CaPt₂GaGe [P4/nmm, tetragonal]
functional: r2SCAN
plasma frequency: 4.14 eV
root-mean-square Fermi velocity: 5.55 ×10⁵ m/s
electrical resistivity times electron MFP: 17.1 ×10⁻¹⁶ Ω m²
min. plasma freq.: 2.96 eV
Drude plasma energy (maximum over directions): 4.62 eV
product of bulk resistivity and mean free path (ρ_0λ) along the optimal axis: 13.7 ×10⁻¹⁶ Ω m²

MgPtSn₂ [P2₁/m, monoclinic]
functional: r2SCAN
plasma frequency: 4.71 eV
root-mean-square Fermi velocity: 7.86 ×10⁵ m/s
electrical resistivity times electron MFP: 18.8 ×10⁻¹⁶ Ω m²
min. plasma freq.: 3.79 eV
Drude plasma energy (maximum over directions): 5.17 eV
product of bulk resistivity and mean free path (ρ_0λ) along the optimal axis: 15.9 ×10⁻¹⁶ Ω m²

LiAgRhCl₆ [P3̄1c, trigonal]
functional: r2SCAN
plasma frequency: 0.98 eV
root-mean-square Fermi velocity: 1.42 ×10⁵ m/s
electrical resistivity times electron MFP: 80.9 ×10⁻¹⁶ Ω m²
min. plasma freq.: 0.84 eV
Drude plasma energy (maximum over directions): 1.20 eV
product of bulk resistivity and mean free path (ρ_0λ) along the optimal axis: 54.0 ×10⁻¹⁶ Ω m²

Hf₅IrZn₄ [P4/mmm, tetragonal]
functional: r2SCAN
plasma frequency: 2.76 eV
root-mean-square Fermi velocity: 3.81 ×10⁵ m/s
electrical resistivity times electron MFP: 26.8 ×10⁻¹⁶ Ω m²
min. plasma freq.: 1.74 eV
Drude plasma energy (maximum over directions): 3.14 eV
product of bulk resistivity and mean free path (ρ_0λ) along the optimal axis: 21.3 ×10⁻¹⁶ Ω m²

Ti8Bi2Sb [C2/m]
functional: r2SCAN
plasma frequency: 1.26 eV
root-mean-square Fermi velocity: 1.65 ×10⁵ m/s
electrical resistivity times electron MFP: 56.1 ×10⁻¹⁶ Ω m²
min. plasma freq.: 0.96 eV
Drude plasma energy (maximum over directions): 1.63 eV
product of bulk resistivity and mean free path (ρ_0λ) along the optimal axis: 37.5 ×10⁻¹⁶ Ω m²

BaMg₂Ga [P4/nmm, tetragonal]
functional: r2SCAN
plasma frequency: 3.21 eV
root-mean-square Fermi velocity: 4.60 ×10⁵ m/s
electrical resistivity times electron MFP: 23.5 ×10⁻¹⁶ Ω m²
min. plasma freq.: 2.20 eV
Drude plasma energy (maximum over directions): 3.61 eV
product of bulk resistivity and mean free path (ρ_0λ) along the optimal axis: 18.5 ×10⁻¹⁶ Ω m²

YNiZn [Pnma]
functional: r2SCAN
plasma frequency: 3.84 eV
root-mean-square Fermi velocity: 4.30 ×10⁵ m/s
electrical resistivity times electron MFP: 15.4 ×10⁻¹⁶ Ω m²
min. plasma freq.: 2.48 eV
Drude plasma energy (maximum over directions): 4.77 eV
product of bulk resistivity and mean free path (ρ_0λ) along the optimal axis: 9.78 ×10⁻¹⁶ Ω m²

K2MgZn3F12 [R-3m]
functional: r2SCAN
plasma frequency: 1.25 eV
root-mean-square Fermi velocity: 1.80 ×10⁵ m/s
electrical resistivity times electron MFP: 61.3 ×10⁻¹⁶ Ω m²
min. plasma freq.: 0.81 eV
Drude plasma energy (maximum over directions): 1.42 eV
product of bulk resistivity and mean free path (ρ_0λ) along the optimal axis: 48.8 ×10⁻¹⁶ Ω m²

Y₃Zn₂In₃ [Cmcm, orthorhombic]
functional: r2SCAN
plasma frequency: 2.55 eV
root-mean-square Fermi velocity: 3.84 ×10⁵ m/s
electrical resistivity times electron MFP: 30.7 ×10⁻¹⁶ Ω m²
min. plasma freq.: 2.06 eV
Drude plasma energy (maximum over directions): 3.00 eV
product of bulk resistivity and mean free path (ρ_0λ) along the optimal axis: 22.8 ×10⁻¹⁶ Ω m²

BaTeSe₃ [P2₁/c, monoclinic]
functional: r²SCAN+rVV10
plasma frequency: 2.38 eV
root-mean-square Fermi velocity: 6.39 ×10⁵ m/s
electrical resistivity times electron MFP: 58.0 ×10⁻¹⁶ Ω m²
min. plasma freq.: 0.32 eV
Drude plasma energy (maximum over directions): 3.96 eV
product of bulk resistivity and mean free path (ρ_0λ) along the optimal axis: 21.3 ×10⁻¹⁶ Ω m²

RhTiTe₄ [C2/m, monoclinic]
functional: r²SCAN+rVV10
plasma frequency: 2.73 eV
root-mean-square Fermi velocity: 4.51 ×10⁵ m/s
electrical resistivity times electron MFP: 30.8 ×10⁻¹⁶ Ω m²
min. plasma freq.: 1.04 eV
Drude plasma energy (maximum over directions): 3.81 eV
product of bulk resistivity and mean free path (ρ_0λ) along the optimal axis: 16.7 ×10⁻¹⁶ Ω m²

YMg4Au [P-62m]
functional: r2SCAN
plasma frequency: 3.51 eV
root-mean-square Fermi velocity: 4.18 ×10⁵ m/s
electrical resistivity times electron MFP: 18.8 ×10⁻¹⁶ Ω m²
min. plasma freq.: 2.92 eV
Drude plasma energy (maximum over directions): 4.46 eV
product of bulk resistivity and mean free path (ρ_0λ) along the optimal axis: 11.9 ×10⁻¹⁶ Ω m²

Ag₂InGeSe₄ [Pmn2₁, orthorhombic]
functional: r²SCAN+rVV10
plasma frequency: 2.78 eV
root-mean-square Fermi velocity: 7.02 ×10⁵ m/s
electrical resistivity times electron MFP: 45.0 ×10⁻¹⁶ Ω m²
min. plasma freq.: 0.43 eV
Drude plasma energy (maximum over directions): 4.72 eV
product of bulk resistivity and mean free path (ρ_0λ) along the optimal axis: 15.6 ×10⁻¹⁶ Ω m²

Ti₆TaMo₂ [C2/m, monoclinic]
functional: r2SCAN
plasma frequency: 3.60 eV
root-mean-square Fermi velocity: 2.70 ×10⁵ m/s
electrical resistivity times electron MFP: 11.0 ×10⁻¹⁶ Ω m²
min. plasma freq.: 2.57 eV
Drude plasma energy (maximum over directions): 4.70 eV
product of bulk resistivity and mean free path (ρ_0λ) along the optimal axis: 6.57 ×10⁻¹⁶ Ω m²

ScPd₂Si₂ [I4/mmm, tetragonal]
functional: r2SCAN
plasma frequency: 5.38 eV
root-mean-square Fermi velocity: 5.93 ×10⁵ m/s
electrical resistivity times electron MFP: 10.6 ×10⁻¹⁶ Ω m²
min. plasma freq.: 4.40 eV
Drude plasma energy (maximum over directions): 6.93 eV
product of bulk resistivity and mean free path (ρ_0λ) along the optimal axis: 7.03 ×10⁻¹⁶ Ω m²

Pd₄InSn₁₂ [Im3̄, cubic]
functional: r2SCAN
plasma frequency: 3.30 eV
root-mean-square Fermi velocity: 5.15 ×10⁵ m/s
electrical resistivity times electron MFP: 25.3 ×10⁻¹⁶ Ω m²

Ti₃Ru₂Zn [P4/mmm, tetragonal]
functional: r2SCAN
plasma frequency: 2.68 eV
root-mean-square Fermi velocity: 4.66 ×10⁵ m/s
electrical resistivity times electron MFP: 35.7 ×10⁻¹⁶ Ω m²
min. plasma freq.: 2.64 eV
Drude plasma energy (maximum over directions): 2.71 eV
product of bulk resistivity and mean free path (ρ_0λ) along the optimal axis: 34.9 ×10⁻¹⁶ Ω m²

ScZnAl [Immm, orthorhombic]
functional: r2SCAN
plasma frequency: 4.69 eV
root-mean-square Fermi velocity: 5.16 ×10⁵ m/s
electrical resistivity times electron MFP: 12.4 ×10⁻¹⁶ Ω m²
min. plasma freq.: 4.57 eV
Drude plasma energy (maximum over directions): 4.77 eV
product of bulk resistivity and mean free path (ρ_0λ) along the optimal axis: 12.1 ×10⁻¹⁶ Ω m²

MgMn₃C [P4mm, tetragonal]
functional: r2SCAN
plasma frequency: 1.58 eV
root-mean-square Fermi velocity: 1.81 ×10⁵ m/s
electrical resistivity times electron MFP: 58.9 ×10⁻¹⁶ Ω m²
min. plasma freq.: 0.90 eV
Drude plasma energy (maximum over directions): 1.83 eV
product of bulk resistivity and mean free path (ρ_0λ) along the optimal axis: 46.0 ×10⁻¹⁶ Ω m²

VNi₆Al [P4/mmm, tetragonal]
functional: r2SCAN
plasma frequency: 1.98 eV
root-mean-square Fermi velocity: 3.72 ×10⁵ m/s
electrical resistivity times electron MFP: 50.8 ×10⁻¹⁶ Ω m²
min. plasma freq.: 1.97 eV
Drude plasma energy (maximum over directions): 2.01 eV
product of bulk resistivity and mean free path (ρ_0λ) along the optimal axis: 48.5 ×10⁻¹⁶ Ω m²

Ta₃Al₂Si₄ [C2, monoclinic]
functional: r2SCAN
plasma frequency: 3.78 eV
root-mean-square Fermi velocity: 7.31 ×10⁵ m/s
electrical resistivity times electron MFP: 26.6 ×10⁻¹⁶ Ω m²
min. plasma freq.: 3.45 eV
Drude plasma energy (maximum over directions): 4.01 eV
product of bulk resistivity and mean free path (ρ_0λ) along the optimal axis: 24.1 ×10⁻¹⁶ Ω m²

CaZr2Ir3 [P4/mmm]
functional: r2SCAN
plasma frequency: 4.41 eV
root-mean-square Fermi velocity: 5.20 ×10⁵ m/s
electrical resistivity times electron MFP: 14.7 ×10⁻¹⁶ Ω m²
min. plasma freq.: 3.43 eV
Drude plasma energy (maximum over directions): 5.91 eV
product of bulk resistivity and mean free path (ρ_0λ) along the optimal axis: 9.44 ×10⁻¹⁶ Ω m²

RuZn₂Al [Immm, orthorhombic]
functional: r2SCAN
plasma frequency: 4.23 eV
root-mean-square Fermi velocity: 7.75 ×10⁵ m/s
electrical resistivity times electron MFP: 21.7 ×10⁻¹⁶ Ω m²
min. plasma freq.: 2.96 eV
Drude plasma energy (maximum over directions): 5.95 eV
product of bulk resistivity and mean free path (ρ_0λ) along the optimal axis: 11.4 ×10⁻¹⁶ Ω m²

L12 YbAl₃
functional: r2SCAN
plasma frequency: 4.27 eV
root-mean-square Fermi velocity: 5.32 ×10⁵ m/s
electrical resistivity times electron MFP: 14.9 ×10⁻¹⁶ Ω m²